DFT results

Calculations on monoclinic C₂HCl₅ [#14] with r2SCAN+rVV10 yield an energy above the convex hull of 42 meV/atom, an atomization energy per atom of 3.36 eV per atom and a ρ of 2.09 g/cm3.